Calculated properties

Formula & Symmetry & Theory & Remark & Result \\
\hline
N$_{4}$Nb$_{2}$TaZr & P3m1, No. 156 & r2SCAN & - & E$_{f}$ -1.4 eV per atom \\
Al$_{2}$In$_{2}$P$_{3}$Sb & Amm2, No. 38 & r2SCAN & doubtful: it includes the strain energy of another functional's geometry & E$_{f}$ -0.4 eV per atom \\
C$_{5}$Si$_{4}$Sn & R3m, No. 160 & PET-OMat-S (machine-learned potential) & - & lowest optical phonon frequency at Γ (imaginary shown as negative) 104.1 cm-1 \\
AlGaP$_{2}$ & Pmc2$_{1}$, No. 26 & AM05 & - & conduction-band effective mass 0.31 m₀ \\